Simulation summary

| crystal | space group | system | functional | remark | result |
|---|---|---|---|---|---|
| the aqueous cleavage of the Si-O bond of Si(OH)3-OGa(OH)2(H2O) (a cluster model of a silicate of Ga) by HF with H3O⁺ | - | 3 further explicit waters, etchant at 1 mol/L, its parts already together, associative path | r²SCAN-D4/SMD//B3LYP-D4 | this method missed its lab check; in ωB97M-V/SMD it lies below a neighboring minimum, so is no barrier from that side; includes the metal's uptake of water; the metal may hold too few waters; forms with a further bridge, which can be much lower, were left out | Gibbs energy of the fourth transition state relative to the separated reactants (H transfer, 25 °C) -8.6 kJ/mol |
| α-cristobalite SiO2(101) with 4.9 single silanols per nm² | - | reaction Zr-O-H* + Hf(NMe2)4 → Zr-O-Hf(NMe2)3* + HNMe2 (next cycle's ligand exchange; following O-H* + ZrCl4 → O-ZrCl3* + HCl and then O-ZrCl3* + H2O → O-ZrCl2(OH)* + HCl and then O-ZrCl2(OH)* + H2O → O-ZrCl(OH)2* + HCl and then O-ZrCl(OH)2* + H2O → O-Zr(OH)3* + HCl; the grafted Zr is bonded to one O and one OH of the surface), 1.63 nm² cell | r²SCAN+rVV10 | - | Bader charge of the reacting Hf atom at the transition state 2.50 e; Bader charge of the reacting N atom at the transition state -1.25 e |
| BiBr⁻ formation by electron attachment to gas-phase BiBr2 with loss of a neutral bromine atom | - | - | CCSD(T)//ωB97X-D3(BJ) | not checked against measurements | thermochemical threshold energy at 0 K 0.43 eV |
| Pt(CH3)(CO)2* → Pt(CH3)(CO)* + CO* on Si-terminated PtSi(011) (lattice parameters b < a < c) | - | - | rev-vdW-DF2 | this method puts whole depositions too far uphill; a pose with a barely broken bond is lower | reaction energy (each species adsorbed separately) -0.14 eV |
| amorphous-phase Zr2Al2O7 | - | reaction Al-O + NH3 → Al-NH2 + H-O of one molecule with one Al-O bond, at one 1.96 Å bond picked as typical, with the attacked Al bonded to 5 O, and the leaving O to 1 Al and 2 Zr at angles of 102° and 139° to the bond, at the transition state | r²SCAN+rVV10 | a learned potential made the glass; other bonds change too; the attacked bond doesn't fully break | imaginary wavenumber with the rest of the glass held still 643 cm-1; distance from the attacked Al to the leaving O 2.82 Å; distance from the attacked Al to the molecule's N 1.93 Å; distance from the molecule's N to the transferred H 2.15 Å; distance from the leaving O to the transferred H 0.97 Å |
| gas-phase dissociation SiMe2(nPr)⁺ → SiMe(nPr) + CH3⁺ | - | - | ωB97M-V//ωB97X-D3(BJ) | not checked against measurements | dissociation energy at 0 K 6.46 eV |
| a Si dangling bond (backed by two Si and one O) near the interface of HfO2/SiO2 on Si(001) | - | 0.6 Å into the Si from interface 1, the upper (001) face of Si against SiO2, total charge 0, reaction: Si• + NH3 → Si-NH2 + H | r²SCAN+rVV10 | one path at one site in one model; the bonds that change differ from those named; the released atom ends up bonded, not free; may include a change elsewhere in the stack; not checked against measurements | energy of the transition state relative to the neutral dangling bond alone and NH3 in the gas 0.14 eV |
| SOCl2 on the hydroxylated (-111) facet of monoclinic-phase ZrO2 bearing 4.5 bridging OH nm⁻² | - | coverage 0.75 per nm², reacted: split into SO (on O and Zr), HCl (with H from the surface, on Zr) and Cl (on Zr), 2 S-Cl bonds opened | ωB97M-V//r²SCAN+rVV10 | not checked against measurements; other products may be lower | reactive adsorption energy from the gas (negative if exothermic) -3.28 eV |
| perovskite-type SrTiO3 | - | (110) thin film, +0.5% in-plane biaxial strain, Cc symmetry | GGA-PBEsol | not checked against measurements | strain energy relative to the stress-free cell 2.1 meV per formula unit; mean in-plane stress (positive if tensile) 1.5 GPa |
| decomposition of adsorbed SiHN(C(CH3)(NCH3))(CH3) to adsorbed N,N'-dimethylacetamidinate and adsorbed SiH over Ir(111) | - | Me-amd: N,N'-dimethylacetamidinate | rev-vdW-DF2 | - | N-Si distance in the transition state (breaking bond) 2.37 Å; magnitude of the transition state's imaginary frequency (rigid slab) 208 cm-1; net Bader charge on the adsorbate in the transition state 0.90 e; zero-point correction to the forward barrier -0.03 eV |
| gas-phase dissociation SnMe3(CH2SiMe3) → SnMe3 + CH2SiMe3 | - | - | PBE0-D3(BJ)//ωB97X-D3(BJ) | not checked against measurements | bond dissociation energy at 0 K 2.94 eV |
| amorphous-like RuO2 layer on Ru(0001) with 3.8 surface OH per nm² (modelling Ru's native oxide) | - | reaction Ru(tmm)(CO)3 → Ru(tmm)(CO)2* + CO (Ru(tmm)(CO)3 = tricarbonyl(trimethylenemethane)ruthenium) at a full inhibitor layer of bis(dimethylamino)dimethylsilane (bound by SiMe2(NMe2)2 + H* → SiC4H12N* + C2H7N; 1.9 per nm²), 1.57 nm² of surface per supercell | rev-vdW-DF2//r²SCAN+rVV10 | not checked against measurements; its electronic state is in doubt; one patch of a glass that a learned potential made | reaction energy (from the separated reactants to the separated products) 1.41 eV |
| gas-phase transition structure for abstraction by Cl from In(CH3)3, forming In(CH2)(CH3)2 and HCl | - | on the doublet potential energy surface | ωB97X-D3(BJ) | - | C-H distance (breaking bond) 1.81 Å; C-H Mayer bond order (breaking bond) 0.18; Cl-H distance (forming bond) 1.35 Å; Cl-H Mayer bond order (forming bond) 0.79 |
| amorphous InGaZnO4 of low density (4.75 g/cm³) | - | Ga atom (bonded to 4 O; 3.21 Å from the defect) at interstitial H (charge +1; as a hydroxyl; nearest metals Ga at 2.4 Å, In at 2.6 Å, Zn at 2.8 Å, Ga at 3.2 Å and Zn at 3.3 Å) | LAK on r²SCAN geometries | such values missed their lab check; a learned potential made the glass | quadrupole coupling C_Q of ⁷¹Ga -17.4 MHz |
| an N dangling bond (backed by two Si) near the interface of Si3N4 on Si(001) | - | 4.2 Å into the amorphous Si3N4 from interface 2 | r²SCAN | one site in one model; shallow levels aren't counted | stable charge across the gap of Si -1 e |
| gaseous Ge(NH2)4 | - | name: tetraaminogermane | r²SCAN-D4//ωB97X-D3(BJ) | not checked against measurements | vertical ionization energy 8.42 eV; adiabatic ionization energy 8.19 eV |
| vacuum-separated Hf0.5Zr0.5O2 (100) slab containing 6 cation planes and constructed from the antipolar orthorhombic structure (space group Pbca) | - | indices based on a 10.0 × 5.2 × 5.1 Å unit cell, alternating Hf/Zr layers, 2 NH substituted for O per 27 Å² on each side | r²SCAN+rVV10 | not checked against measurements; sensitive to the arrangement of H | magnitude of the difference between its faces' vacuum levels 0.00 eV; change in ionisation energy from the bare film (from the bulk band edge, mean of both faces) -1.54 eV |
| lanthanum disilicide | I41/amd | silicon self-interstitial | r²SCAN + dilute-defect thermodynamics | not checked against measurements | effective formation energy at low temperature (stoichiometric crystal) 2.63 eV |
| the gas-phase dissociation GeF2 → GeF + F | - | - | CCSD(T)//ωB97X-D3(BJ) | not checked against measurements | bond dissociation energy at 0 K 5.67 eV |
| beta-silicon nitride | - | oxygen–vacancy complex (O_N–V_N), most stable configuration of each charge state | HSE | not checked against measurements | lowest principal value of the elastic dipole (positive if it expands the crystal) (charge 0) -11.7 eV; middle principal value of the elastic dipole (positive if it expands the crystal) (charge 0) -7.9 eV; highest principal value of the elastic dipole (positive if it expands the crystal) (charge 0) 16.1 eV |
| gas-phase dissociation InCl2(StBu) → InCl(StBu) + Cl | - | - | PBE0-D3(BJ)//ωB97X-D3(BJ) | not checked against measurements | bond dissociation energy at 0 K 3.75 eV |
| non-crystalline In–Ga–Zn oxide with [In]:[Ga]:[Zn] = 1:3:6 | - | Zn atom (bonded to 4 O; 3.62 Å from the defect) at interstitial H (charge -1; as H on metal; nearest metals Ga at 1.6 Å, Zn at 2.1 Å, In at 2.7 Å, Zn at 3.2 Å and Ga at 3.3 Å) | r²SCAN | not checked against measurements; a learned potential made the glass; usually not the lowest form at this charge; includes a lasting rearrangement of the glass; without the cell's charged background, about 0.2 eV higher per unit of positive charge; with the core hole its sign may differ | initial-state Zn 1s binding-energy shift (relative to its element's mean in the defect-free film) 0.39 eV; initial-state Zn 1s binding-energy shift (relative to the same atom without the defect) 0.02 eV |
| gas-phase reaction Bi(OtBu)3 + H2O → Bi(OH)(OtBu)2 + tBuOH | - | - | ωB97M(2)//PBE0-D3(BJ) | not checked against measurements; the barrier from the reactants' complex may be much higher | activation enthalpy at 298 K (one step, from separated reactants) 23.7 kJ/mol |
| the reaction Zr(N(CH3)2)* + H* → Zr* + HN(CH3)2* on Si-terminated ZrSi2(021) (axes c < a < b) | - | - | harmonic transition-state theory on RPBE//rev-vdW-DF2 | - | log10 of the forward rate constant in s⁻¹ (200 °C, per site at unit coverages) -14.3; log10 of the forward rate constant in s⁻¹ (300 °C, per site at unit coverages) -9.8; log10 of the forward rate constant in s⁻¹ (400 °C, per site at unit coverages) -6.5; log10 of the backward rate constant in s⁻¹ (300 °C, per site at unit coverages) 4.4 |
| CH3CH2CH3(a) → CH3CHCH3(a) + H(a) on the Si-terminated (111) face of NiSi2 | - | - | harmonic transition-state theory on RPBE//rev-vdW-DF2 | the reactant is unbound in this method, so this means little | log10 of the forward rate constant in s⁻¹ (200 °C) -5.6; log10 of the forward rate constant in s⁻¹ (300 °C) -2.5; log10 of the forward rate constant in s⁻¹ (400 °C) -0.4 |
| asymmetric (1 2 -5)/(-1 1 -4) GB with 50° misorientation in Os2Al3-type Ru2Al3 | - | - | r²SCAN | - | radius of the largest interstitial hole, to the nearest nucleus 2.24 Å |
| amorphous InZnO_x (In/Zn = 1/3) | - | Zn atom (bonded to 4 O; 3.02 Å from the defect) at an O vacancy holding two H (charge 0; as two H on metals; the missing O was bonded to 1 In and 3 Zn; nearest metals Zn at 1.9 Å, Zn at 2.1 Å, Zn at 2.2 Å, In at 2.3 Å and Zn at 3.0 Å) | r²SCAN | not checked against measurements; a learned potential made the glass; with the core hole its sign may differ | initial-state Zn 1s binding-energy shift (relative to its element's mean in the defect-free film) -0.20 eV; initial-state Zn 1s binding-energy shift (relative to the same atom without the defect) 0.15 eV |
| a Si dangling bond (backed by three C) near the interface of SiO2 on 4H-SiC(11-20) | - | 0.8 Å into the 4H-SiC from interface 2, total charge 0, reaction: Si-H → H in one of that atom's back bonds | RPBE | one path at one site in one model; an end point may not be fully relaxed; the same calculation in HSE06 missed its lab check | forward barrier 3.20 eV; reverse barrier 0.18 eV; reaction energy (final less initial state) 3.02 eV |
| amorphous GaZnO_x (Ga/Zn = 1/5) | - | Zn atom (neighbours O at 1.87, 1.91 and 2.00 Å; nearest metal Zn at 2.87 Å; 4.93 Å from the defect) at an O vacancy holding one H (charge 0; as H on metal; the missing O was bonded to 4 Zn; nearest metals Zn at 1.8 Å, Zn at 1.8 Å, Zn at 2.2 Å, Zn at 2.7 Å and Zn at 3.3 Å) | r²SCAN | not checked against measurements; a learned potential made the glass; it may ionize in a larger cell; the isotropic part lacks core polarization; this form is never the stable one in HSE06 | isotropic ⁶⁷Zn hyperfine coupling 14.1 MHz; principal ⁶⁷Zn hyperfine value (smallest in size) 13.8 MHz; principal ⁶⁷Zn hyperfine value (middle in size) 14.1 MHz; principal ⁶⁷Zn hyperfine value (largest in size) 14.4 MHz |
| 4-atom Ti nucleus on a substrate-free MoS2 monolayer with one S vacancy for every 16 top S sites | - | lowest-energy isomer identified, without surface reaction | GGA-PBEsol | the same calculation in r2SCAN+rVV10 missed its lab check; each separated part has a vacancy of its own; rests on an intact structure that is metastable against reacting with the surface; the flat form isn't level | binding energy per atom against isolated adatoms (positive if bound) -1.13 eV; energy to detach one atom as an isolated adatom -0.64 eV; energy to split into adsorbed clusters of 2 and 2 atoms -0.10 eV |
| Mo (110), bare | - | bis(tert-butylimido)bis(dimethylamido)molybdenum adsorbed on a full inhibitor layer of ethanol (bound by EtOH → C2H5O* + ½ H2; 5.9 per nm²), less one molecule per cell,, 1.54 nm² of surface per supercell | r²SCAN+rVV10 | the reference layer relaxed to a lower form | shortest distance from the molecule's H to an inhibitor's H 2.26 Å; height of the precursor's Mo above the undisturbed layer's top heavy atom 4.3 Å; net Bader charge of the adsorbed molecule 0.01 e |
| Ru (0001), bare | - | reaction TiCl4 → TiCl3* + Cl* at a full inhibitor layer of bis(dimethylamino)dimethylsilane (bound by SiMe2(NMe2)2 → SiC6H17N2* + ½ H2; 1.9 per nm²), cell footprint 1.57 nm², gas pressure set to 10 Pa | transition-state theory on rev-vdW-DF2//r²SCAN+rVV10 | not checked against measurements; from a constrained structure, not a true saddle; the adsorbed precursor is ionized, so this holds only at about one per cell; the inhibitors move aside, over an unknown barrier; the product can fall back, so it assumes a further step that takes 1 s; the rate leaves out the wait in a deeper state, so may be far too fast; the top may be a constrained point on the way into the layer; with estimated vibrations | log10 of the net rate per site in s⁻¹, ignoring competing reactions (150 °C) 4.0; log10 of the net rate per site in s⁻¹, ignoring competing reactions (250 °C) 1.8; log10 of the net rate per site in s⁻¹, ignoring competing reactions (350 °C) -0.5 |